Computed values

crystal & symmetry & method & result \\
\hline
Sr$_{4}$PBr$_{5}$ & C2/m & r2SCAN+rVV10 & Sr RMS displacement per axis at 0 K 0.047 angstrom; P RMS displacement per axis at 0 K 0.053 angstrom; Br RMS displacement per axis at 0 K 0.055 angstrom \\
Co$_{2}$N & Pnnm & r2SCAN & Co RMS displacement per axis at 0 K 0.042 angstrom; N RMS displacement per axis at 0 K 0.053 angstrom \\
half-Heusler LiMgBi & - & r2SCAN+rVV10 & Li RMS displacement per axis at 0 K 0.099 angstrom; Mg RMS displacement per axis at 0 K 0.063 angstrom; Bi RMS displacement per axis at 0 K 0.037 angstrom \\
Y(CN$_{2}$)F & P2$_{1}$/m & r2SCAN & Y RMS displacement per axis at 0 K 0.036 angstrom; C RMS displacement per axis at 0 K 0.055 angstrom; N RMS displacement per axis at 0 K 0.060 angstrom; F RMS displacement per axis at 0 K 0.059 angstrom \\
Ag$_{2}$MnGeS$_{4}$ & I-4 & r2SCAN & Ag RMS displacement per axis at 0 K 0.057 angstrom; Mn RMS displacement per axis at 0 K 0.053 angstrom; Ge RMS displacement per axis at 0 K 0.043 angstrom; S RMS displacement per axis at 0 K 0.055 angstrom \\
ScB$_{2}$C$_{2}$ & Pbam & r2SCAN & Sc RMS displacement per axis at 0 K 0.041 angstrom; B RMS displacement per axis at 0 K 0.051 angstrom; C RMS displacement per axis at 0 K 0.050 angstrom \\
ordered ZnSn$_{0.5}$Ge$_{0.5}$P$_{2}$ & I-4 & r2SCAN & Zn RMS displacement per axis at 0 K 0.046 angstrom; Sn RMS displacement per axis at 0 K 0.037 angstrom; Ge RMS displacement per axis at 0 K 0.040 angstrom; P RMS displacement per axis at 0 K 0.048 angstrom \\
FeAsP & P2$_{1}$/c & r2SCAN & Fe RMS displacement per axis at 0 K 0.034 angstrom; As RMS displacement per axis at 0 K 0.034 angstrom; P RMS displacement per axis at 0 K 0.042 angstrom \\
Ba$_{2}$MgC$_{6}$O$_{6}$N$_{6}$ & R-3 & r2SCAN & Ba RMS displacement per axis at 0 K 0.038 angstrom; Mg RMS displacement per axis at 0 K 0.053 angstrom; C RMS displacement per axis at 0 K 0.051 angstrom; O RMS displacement per axis at 0 K 0.058 angstrom; N RMS displacement per axis at 0 K 0.057 angstrom \\
SrAu$_{2}$ & Imma & r2SCAN & Sr RMS displacement per axis at 0 K 0.045 angstrom; Au RMS displacement per axis at 0 K 0.039 angstrom \\
BaCO$_{3}$ & Pmmn & r2SCAN & Ba RMS displacement per axis at 0 K 0.039 angstrom; C RMS displacement per axis at 0 K 0.054 angstrom; O RMS displacement per axis at 0 K 0.066 angstrom \\
RuIrF$_{6}$ & R-3 & r2SCAN & Ru RMS displacement per axis at 0 K 0.032 angstrom; Ir RMS displacement per axis at 0 K 0.028 angstrom; F RMS displacement per axis at 0 K 0.059 angstrom \\
PrCrGe$_{3}$ & P6$_{3}$/mmc & r2SCAN & Pr RMS displacement per axis at 0 K 0.038 angstrom; Cr RMS displacement per axis at 0 K 0.044 angstrom; Ge RMS displacement per axis at 0 K 0.041 angstrom \\
MgF$_{2}$ & Pbcn & r2SCAN & Mg RMS displacement per axis at 0 K 0.050 angstrom; F RMS displacement per axis at 0 K 0.058 angstrom \\
La$_{4}$N$_{2}$Te$_{3}$ & C2/m & r2SCAN+rVV10 & La RMS displacement per axis at 0 K 0.036 angstrom; N RMS displacement per axis at 0 K 0.060 angstrom; Te RMS displacement per axis at 0 K 0.041 angstrom \\
Cd$_{3}$SiO$_{5}$ & P4/nmm & r2SCAN & Cd RMS displacement per axis at 0 K 0.040 angstrom; Si RMS displacement per axis at 0 K 0.041 angstrom; O RMS displacement per axis at 0 K 0.058 angstrom \\
FeAl$_{2}$O$_{4}$ & I4$_{1}$/amd & r2SCAN+U & Fe RMS displacement per axis at 0 K 0.042 angstrom; Al RMS displacement per axis at 0 K 0.043 angstrom; O RMS displacement per axis at 0 K 0.050 angstrom \\
Ca(HF$_{2}$)$_{2}$ & Fddd & r2SCAN & Ca RMS displacement per axis at 0 K 0.050 angstrom; H RMS displacement per axis at 0 K 0.125 angstrom; F RMS displacement per axis at 0 K 0.070 angstrom \\
Na$_{5}$Hf$_{2}$F$_{13}$ & C2/m & r2SCAN & Na RMS displacement per axis at 0 K 0.067 angstrom; Hf RMS displacement per axis at 0 K 0.031 angstrom; F RMS displacement per axis at 0 K 0.066 angstrom \\
La2CrSbO7 & Imma & r2SCAN+U & La RMS displacement per axis at 0 K 0.034 angstrom; Cr RMS displacement per axis at 0 K 0.037 angstrom; Sb RMS displacement per axis at 0 K 0.028 angstrom; O RMS displacement per axis at 0 K 0.055 angstrom \\
K$_{2}$LiInBi$_{2}$ & Ibam & r2SCAN+rVV10 & K RMS displacement per axis at 0 K 0.068 angstrom; Li RMS displacement per axis at 0 K 0.101 angstrom; In RMS displacement per axis at 0 K 0.043 angstrom; Bi RMS displacement per axis at 0 K 0.039 angstrom \\
GdRu$_{2}$B$_{2}$ & Fddd & r2SCAN & Gd RMS displacement per axis at 0 K 0.036 angstrom; Ru RMS displacement per axis at 0 K 0.034 angstrom; B RMS displacement per axis at 0 K 0.060 angstrom \\
Mg$_{2}$VO$_{3}$ & Immm & r2SCAN+U & Mg RMS displacement per axis at 0 K 0.047 angstrom; V RMS displacement per axis at 0 K 0.037 angstrom; O RMS displacement per axis at 0 K 0.051 angstrom \\
Si$_{3}$As$_{4}$ & P-43m & r2SCAN & Si RMS displacement per axis at 0 K 0.049 angstrom; As RMS displacement per axis at 0 K 0.042 angstrom \\